DFT results

Crystal	Case	Method	Remark	Minimum N-In distance between adsorbate N and surface In [angstrom]	Minimum N-O distance between adsorbate N and surface O [angstrom]
atomic N adsorbed on fluorinated bixbyite In2O3(111), with 10.1 F per nm²	surface concentration 0.56E14 cm-2	r2SCAN+rVV10	the gap nearly closes, so it's sensitive to the cell and method; one of several forms of this termination; a bond of the surface opens	2.25	1.23